{"compound": "tetragonal MgLu2S4", "space_group": "I-42d", "method": "DFT-PBEsol", "formation energy [eV/atom]": -1.9}
{"compound": "Co2SiO5", "space_group": "Cmc21", "method": "PBE+U", "formation energy [eV/atom]": -1.9}
{"compound": "monoclinic Sn2HfGeP4", "space_group": "Cm", "method": "DFT-PBEsol", "remark": "doubtful", "formation energy [eV/atom]": 0.0}
{"compound": "δ-LiV2O5", "method": "DFT (LDA)", "formation energy [eV/atom]": -2.7}